Computed values

DFT-r2SCAN predicts that Pd4Ba2SbS7 (P1) (middle pair) has a shortest Sb–Sb distance of 2.906 Å.